Computed values

PET-MAD-S 1.6 (machine-learned potential) run on yttrium oxyselenide (Y2O2Se) [P-3m1, #164] finished: V/N = 17.3 Å³ per atom
r2SCAN run on Au2SnGeBr6 [R-3, #148] (remark: doubtful: the cell's symmetry or starting geometry may have kept it from a lower structure) finished: V/N = 30.6 Å³ per atom
rVV10 run on Cd3Zn3Te5Se [Cm] finished: V/N = 31.3 Å³ per atom
PBEsol run on barium strontium sulfide BaSr2S3 [P-3m1, #164] finished: V/N = 28.2 Å³ per atom